Computed values

Cu(111) (A1)/Ru(0001) (A3) heterojunction, minimum-energy structure of 3 small models, bottom layer first, surface-cell ratio 13:12, strain ≤ 1.4%, close-packed rows misoriented by 16°, random exchange of about 25 at.% between the two interface planes by r²SCAN + Landauer transport (remark: this method missed its lab check on sharp joins of pure metals; the mixing is imposed, and needn't be stable) -> AR 0.808 fΩ m², mean probability of electron backscattering into the lower Cu for incidence from that side 41.8 %, mean reflection coefficient for electrons arriving from the top Ru layer 62.6 %, Landauer conductance per unit area 0.6463 ×10¹⁵ S/m²
the hcp Ru(0001) / Os2Al3-type Os2Al3(110) junction, listed from the bottom up, matched at 15:3 surface cells, strained by up to 1.3%, each crystal's close-packed rows turned from the last one's by 26° by PBEsol + SOC + Landauer transport (remark: the same calculation in r2SCAN missed its lab check on sharp joins of pure metals; an idealized interface) -> AR 2.11 fΩ m², mean probability of electron backscattering into the lower Ru for incidence from that side 82.0 %, R̄ (incident from the upper Os2Al3) 44.5 %, Landauer conductance per unit area 0.3001 ×10¹⁵ S/m²
asymmetric 61.9° grain boundary (1 -5 5)/(-7 -1 1) (Σ17) in fcc Ir by r²SCAN + Landauer transport (remark: this method missed its lab check) -> AR 0.484 fΩ m², average probability that an electron coming from the (1 -5 5) grain is reflected 49.2 %, average probability that an electron coming from the (-7 -1 1) grain is reflected 49.9 %, Landauer conductance per unit area 1.024 ×10¹⁵ S/m²
Ru(0001)/a-W2N/Ru(0001) sandwich with a roughly 10 Å melt-quenched W2N layer between hcp Ru electrodes, most stable of 3 small samples, stacking sequence given bottom to top, close-packed rows aligned by LAK + Landauer transport (remark: the same calculation in r2SCAN missed its lab check on sharp joins of pure metals; a learned potential made the glass) -> AR 3.11 fΩ m², mean reflection coefficient for electrons 84.1 %, Landauer conductance per unit area 0.2700 ×10¹⁵ S/m²
the Σ89 (13 3 0)[001] symmetric tilt grain boundary in bcc W by PBEsol + SOC + Landauer transport (remark: the same calculation in r2SCAN missed its lab check) -> AR 1.16 fΩ m², mean reflection coefficient for electrons 48.4 %, Landauer conductance per unit area 0.4184 ×10¹⁵ S/m²
Al-terminated θ-CuAl2(110) / 4 atomic planes of hcp Ti(0001) / Al-terminated θ-CuAl2(110) junction, ordered bottom → top, 1:3:1 lateral supercell, strained ≤3.7%, close-packed directions in parallel by r²SCAN + Landauer transport (remark: this method missed its lab check on sharp joins of pure metals; an idealized interface; may not be converged) -> AR 6.17 fΩ m², mean reflection coefficient for electrons 84.7 %, Landauer conductance per unit area 0.1372 ×10¹⁵ S/m²
Σ9 (114)[1-10] symmetric tilt grain boundary in CsCl-type IrAl by LAK + Landauer transport (remark: the same calculation in r2SCAN missed its lab check on pure metals' clean boundaries) -> AR 9.47 fΩ m², mean reflection coefficient for electrons 72.9 %, Landauer conductance per unit area 0.07695 ×10¹⁵ S/m²
the C11b WSi2(110) / about 10 Å of melt-quenched TaN / C11b WSi2(110) junction, the lowest in energy of 3 small samples, listed from the bottom up, close-packed rows parallel by PBEsol + SOC + Landauer transport (remark: the same calculation in r2SCAN missed its lab check on sharp joins of pure metals; a learned potential made the glass; sensitive to the cell, as the crystal has few channels) -> AR 17.1 fΩ m², mean reflection coefficient for electrons 69.2 %, Landauer conductance per unit area 0.04054 ×10¹⁵ S/m²
C54 TiSi2(001)/TiSi2(001) interface with 6.8 S atoms/nm², written from lowest layer to highest, close-packed rows running in the same direction, cell with a shortest and c longest by r²SCAN + Landauer transport (remark: this method missed its lab check on sharp joins of pure metals; an idealized interface; a lower structure may exist) -> AR 2.56 fΩ m², mean reflection coefficient for electrons 57.9 %, Landauer conductance per unit area 0.2266 ×10¹⁵ S/m²
asymmetric 45.0° grain boundary (4 -4 1)/(-1 -14 10) (Σ99) in CsCl-type NiAl by LAK + Landauer transport (remark: the same calculation in r2SCAN missed its lab check on pure metals' clean boundaries; a form of nearly equal energy has another resistance) -> AR 0.815 fΩ m², average probability that an electron coming from the (4 -4 1) grain is reflected 46.1 %, average probability that an electron coming from the (-1 -14 10) grain is reflected 45.4 %, Landauer conductance per unit area 0.5612 ×10¹⁵ S/m²
Σ = 5 (210)/[001] symmetric tilt grain boundary of FCC Cu by LAK + Landauer transport (remark: the same calculation in r2SCAN missed its lab check) -> AR 0.146 fΩ m², mean reflection coefficient for electrons 14.4 %, Landauer conductance per unit area 0.9878 ×10¹⁵ S/m²
bcc Mo(110) metal-to-metal contact with an interfacial layer of melt-quenched W2N, ca. 10 Å thick, most stable of 3 small samples, stacking sequence given bottom to top, close-packed rows aligned by PBEsol + Landauer transport (remark: the same calculation in r2SCAN missed its lab check on sharp joins of pure metals; a learned potential made the glass; the film has reacted with the leads) -> AR 2.97 fΩ m², mean reflection coefficient for electrons 78.1 %, Landauer conductance per unit area 0.2626 ×10¹⁵ S/m²